formula, symmetry, functional, remark, result
monoclinic Cr3La2MoO12Sr2, No. 12, HSE06, -, computed minimum direct band gap 1.51 eV
monoclinic FeSi2, No. 12, r²SCAN, -, "resistivity × MFP, worst axis 61.5 ×10⁻¹⁶ Ω m²; current spin polarisation P -8 %"
tetragonal NdRbTe4, No. 125, r²SCAN+rVV10, 4f levels left out, linear pressure coefficient of Eg -22.7 meV/GPa; computed bandgap volume deformation potential αV 0.63 eV; computed derivative of the smallest direct gap with respect to ln V 1.46 eV; bulk modulus under hydrostatic loading 27.7 GPa
orthorhombic Ga2LaPd5, No. 71, r²SCAN, -, volume per atom 17.7 Å³ per atom
tetragonal CLa2NiPd, No. 123, r²SCAN, -, average Bader volume of La 21.9 Å³; average Bader volume of Ni 17.0 Å³; average Bader volume of Pd 28.5 Å³; average Bader volume of C 13.2 Å³
tetragonal Br2Cs2F4Zr, No. 139, r²SCAN+rVV10, -, me* 10.00 mₑ
Cs2Rb3NpO6, C2/m, r²SCAN shifted to the HSE06 gap, -, direct optical absorption onset E_onset at 1 μm⁻¹ 4.27 eV; computed onset–gap separation (E_onset − E_gap) 1.02 eV; direct optical absorption onset E_onset at 10 μm⁻¹ 4.39 eV; coefficient of direct absorption for 589 nm light 0.00 per μm; photovoltaic efficiency limit of a 0.5 μm film from direct optical transitions 0.2 %
tetragonal Ge2Ru3Ta, No. 123, r²SCAN, -, formation energy -0.28 eV per atom